Simulation summary

formula; symmetry; case; method; result
orthorhombic Cs₃CdBiTe; Pmc2₁; -; r²SCAN; "theoretical density 4.93 g cm⁻³; energy above the convex hull of competing phases 65 meV/atom; atomization energy per atom 2.06 eV/atom"
cubic AlHf₄Se₄S₄; F4̄3m; -; r²SCAN+rVV10; total magnetic moment per atom 0.0 μ_B/atom
monoclinic Ta₂W₂O₁₁; C2/m; -; r²SCAN+U; "ion-clamped dielectric constant 5.10; frequency of the lowest-lying optical mode -173 cm^-1; maximum zone-center phonon frequency with LO-TO splitting 1003 cm^-1; refractive index for light polarised along the slowest principal axis 2.30; largest principal Born effective charge of W 11.12 e"
rhombohedral RbLi₆SbO₆; R3̄m; -; Boltzmann equation in r²SCAN; "ratio of coherence conductivity κ_c to total lattice thermal conductivity κ_L at 300 K (BTE with the r2SCAN functional) 5.00 %; highest-to-lowest directional ratio of lattice thermal conductivity κ_l at 300 K obtained by solving the BTE with r2SCAN force constants 1.07; lattice contribution to the thermal conductivity along the least conducting axis at 300 K, calculated by solving the BTE with the r²SCAN functional 9.08 W/m·K; mean relative phonon linewidth at 300 K (r2SCAN) 1.4 %; mean phonon thermal conductivity at 300 K calculated with the r2SCAN functional 9.29 W/m·K"
monoclinic ordered InSe₀.₂₅S₀.₇₅; Pm; -; r²SCAN+rVV10; V/N 24 Å^3/atom
tetragonal LiAgHg₂CdTe₄; P4̄2m; -; r²SCAN+rVV10; "theoretical density 6.80 g cm⁻³; energy above the convex hull of competing phases 42 meV/atom; atomization energy per atom 2.31 eV/atom"
cubic Li₁₀ZnP₄; P4̄3m; -; r²SCAN; V/N 14 Å^3/atom
monoclinic bismuth orthoborate; Cc; -; r²SCAN; bulk elastic modulus 83 GPa
tetragonal AgAl₂SbTe₂; I4̄m2; -; r²SCAN with spin-orbit coupling; "Rashba-like share of the spin pattern at the bottom of the conduction band (r2SCAN meta-GGA) 0.00 %; single-axis share of the spin texture at the conduction band minimum in r²SCAN 50 %; r2SCAN overall share of conduction-band-edge spins along a single axis 50 %; valley splitting energy at the top of the valence band with the r2SCAN meta-GGA 0.000 meV"
rhombohedral stannous selenide; R3m; (011̄2) surface; r²SCAN+rVV10; γ_surf 0.3 J/m2
cubic Zr₇TaN₈; Fm3̄m; -; r²SCAN; total magnetic moment per atom 0.0 μ_B/atom
triclinic Ca₄HfTi₃Si₄O₂₀; P1̄; gap: G0W0, wavelength: 266, thickness: 500; an independent-particle absorption spectrum (r²SCAN, shifted to G0W0's gap); "calculated energy of the absorption threshold above the fundamental gap 0.12 eV; refractive index at 266 nm 2.06; birefringence at a wavelength of 266 nm 0.241"